DFT results

| compound | symmetry | system | functional | cell volume per atom [Å³ per atom] |
|---|---|---|---|---|
| Mg2VO3 | Immm | -1% uniaxial strain along [010] | r2SCAN meta-GGA | 9.4 |
| MnCoAl$_2$ | P4/mmm | - | rVV10 | 12.2 |
| Ga4Te2SeS | Pm | +1% uniaxial strain along [010] | rev-vdW-DF2 | 27.3 |
| Fe$_6$CoNi$_5$ | P2/m | at 6 GPa | PET-OMat-S (machine-learned potential) | 10.2 |
| InGaAl3Sb5 | R3m | -1.5% biaxial strain in the (0001) plane | r2SCAN meta-GGA | 29.8 |
| Li2MnSnSe4 | I-4 | -1.5% biaxial strain in the (110) plane | r2SCAN meta-GGA | 25.1 |
| IrAl | P2$_1$3 | - | DFT (PBEsol) | 13.9 |
| PtGa | R-3m | - | r2SCAN+rVV10 | 17.2 |
| Cd$_2$BiCl | R3m | - | DFT (PBEsol) | 34.0 |
| MgScS2 | R-3m | - | PET-OMAD-S (machine-learned potential) | 17.3 |
| ordered TiSe$_{0.75}$S$_{0.25}$ | C2 | - | HSE06 hybrid DFT | 16.2 |
| KCN$_5$O$_2$ | Cc | -0.5% biaxial strain in the (001) plane | HSE06 hybrid DFT | 14.6 |
| La$_2$AlSi | Amm2 | -4.5% biaxial strain in the (010) plane | DFT (PBEsol) | 24.9 |
| Ti$_4$CoCu$_8$Al$_3$ | P4/mmm | +0.8% biaxial strain in the (001) plane | DFT (PBEsol) | 13.2 |
| ordered Cs$_{1.5}$K$_{1.5}$P | R$\bar{3}$m | - | HSE06 hybrid DFT | 50.2 |
| Mg$_2$AuAlTe$_4$ | I$\bar{4}$2m | - | r2SCAN meta-GGA | 31.8 |